Computed values

Crystal, Space group, Theory, Fermi-level density of states g(E_F) in the presence of SOC [per eV per atom]
Ba2Bi3Sb2, C2/m, r2SCAN+rVV10, 0.42